DFT results

At the r2SCAN level, CaIn2O4 (space group Fd-3m) shows a largest eigenvalue of κ<sub>lat</sub> (r2SCAN, phonon BTE, T = 300 K) of 14.71 W m⁻¹ K⁻¹. According to r²SCAN+rVV10, rhombohedral Zn<sub>2</sub>TeS (space group R3m) has a largest eigenvalue of κ<sub>lat</sub> (r2SCAN, phonon BTE, T = 300 K) of 10.72 W m⁻¹ K⁻¹. According to r²SCAN+rVV10, Cd2Sn2SbP3 (space group C2) has a largest eigenvalue of κ<sub>lat</sub> (r2SCAN, phonon BTE, T = 300 K) of 9.32 W m⁻¹ K⁻¹. According to r2SCAN, rhombohedral zinc scandium oxide (Zn<sub>2</sub>Sc<sub>2</sub>O<sub>5</sub>) (space group R3m) has a largest eigenvalue of κ<sub>lat</sub> (r2SCAN, phonon BTE, T = 300 K) of 11.79 W m⁻¹ K⁻¹. According to r2SCAN, orthorhombic copper indium tin sulfide (CuInSnS<sub>4</sub>) (space group Imma) has a largest eigenvalue of κ<sub>lat</sub> (r2SCAN, phonon BTE, T = 300 K) of 4.39 W m⁻¹ K⁻¹. At the r²SCAN+rVV10 level, tetragonal copper cadmium aluminum telluride (CuCd<sub>2</sub>AlTe<sub>4</sub>) (space group I-42m) shows a largest eigenvalue of κ<sub>lat</sub> (r2SCAN, phonon BTE, T = 300 K) of 4.55 W m⁻¹ K⁻¹. At the r2SCAN level, rhombohedral lutetium bismuth oxide (LuBiO<sub>3</sub>) (space group R3c) shows a largest eigenvalue of κ<sub>lat</sub> (r2SCAN, phonon BTE, T = 300 K) of 3.58 W m⁻¹ K⁻¹. At the r²SCAN+rVV10 level, rhombohedral ZnInAsTe (space group R3m) shows a largest eigenvalue of κ<sub>lat</sub> (r2SCAN, phonon BTE, T = 300 K) of 13.23 W m⁻¹ K⁻¹. According to r²SCAN+rVV10, rhombohedral Ca<sub>2</sub>PCl (space group R-3m) has a largest eigenvalue of κ<sub>lat</sub> (r2SCAN, phonon BTE, T = 300 K) of 3.22 W m⁻¹ K⁻¹. According to r2SCAN, cubic scandium molybdenum oxide (Sc<sub>3</sub>MoO<sub>6</sub>) (space group Ia-3) (temperature: 300) (remark: without scattering by spins) has a largest eigenvalue of κ<sub>lat</sub> (r2SCAN, phonon BTE, T = 300 K) of 13.01 W m⁻¹ K⁻¹, an isotope-pure κ<sub>ph</sub> at T = 300 K, averaged over directions (BTE, r2SCAN) of 14.45 W m⁻¹ K⁻¹, an aa component of the lattice thermal conductivity tensor at 300 K (BTE with r2SCAN force constants) of 13.01 W m⁻¹ K⁻¹, a κ<sub>ph</sub>(300 K) parallel to b from the Peierls–Boltzmann equation at the r²SCAN level of 13.01 W m⁻¹ K⁻¹ and a phonon thermal conductivity along the c axis at 300 K from r2SCAN Boltzmann transport calculations of 13.01 W m⁻¹ K⁻¹. At the r2SCAN level, monoclinic Na<sub>2</sub>ZnSiO<sub>4</sub> (space group Pc) shows a largest eigenvalue of κ<sub>lat</sub> (r2SCAN, phonon BTE, T = 300 K) of 6.57 W m⁻¹ K⁻¹. According to r2SCAN, TiS2 (space group Pnma) has a largest eigenvalue of κ<sub>lat</sub> (r2SCAN, phonon BTE, T = 300 K) of 5.38 W m⁻¹ K⁻¹.